DFT results

OFR2 predicts that Cd on the Pd site (CdPd) (7-fold site) in monoclinic Sr3PtPd8 (space group C2/m) (substituted fraction x = 1/24) (remark: doubtful: it includes the strain energy of another functional's geometry) has a substitutional energy of -0.21 eV.

GGA-PBEsol gives Al on the B site (AlB) in a sheet of AgBSe2 (substituted fraction x = 1/8) a substitutional energy of -1.52 eV.

GGA-PBEsol predicts that Bi substituting for Sb in Mg2InSbN4 (space group Pmn21) (1 in 4) has a substitutional energy of 1.83 eV.

DFT-LDA predicts that In substituting for Y in YSi2 (space group P6/mmm) (1 in 8) (remark: doubtful: it includes the strain energy of another functional's geometry) has a substitutional energy of 3.67 eV.

GGA-PBEsol predicts that Pb substituting for P in NaInP (space group C2/m) (1 in 12) has a substitutional energy of 1.40 eV.

r²SCAN gives Sn on the Al site (SnAl) in cubic WFe4Al (space group F-43m) (substituted fraction x = 1/4) a substitutional energy of 1.00 eV.

DFT-LDA predicts that an aluminum substitutional on bismuth in alpha-Bi2Se3 (1 in 14) (remark: doubtful: it includes the strain energy of another functional's geometry) has a substitutional energy of -0.97 eV.

r²SCAN gives Se on the As site (SeAs) in chalcopyrite-ordered GaAs0.5Sb0.5 (substituted fraction x = 1/8) (remark: doubtful) a substitutional energy of 0.47 eV.

PET-OMat-S (machine-learned potential) predicts that Al on the Fe site (AlFe) in cubic Cu3FeSe4 (space group P-43m) (substituted fraction x = 1/4) has a substitutional energy of -1.09 eV.

r2SCAN+D3(BJ)-ATM predicts that Bi substituting for Si in La2SiO5 (space group P21/c) (1 in 4) has a substitutional energy of 8.39 eV.

r²SCAN gives Sn on the Si site (SnSi) in orthorhombic CaLaGaSi (space group Amm2) (substituted fraction x = 1/7) a substitutional energy of -0.10 eV.

AM05 gives Ge on the Cu site (GeCu) in chalcopyrite CuBSe2 (substituted fraction x = 1/10) (remark: doubtful: it includes the strain energy of another functional's geometry) a substitutional energy of 2.97 eV.